Compound & System & Method & sum of Ca atomic spin populations [electrons] & sum of Hf atomic spin populations [electrons] & sum of O atomic spin populations [electrons] & sum of Ta atomic spin populations [electrons] \\
\hline
baddeleyite-type HfO2 & Ta-Ca pair (Ta_Hf–Ca_Hf), q = -2, S = 1/2, approximately C1 symmetry & HSE & 0.00 & 0.08 & 0.25 & 0.67 \\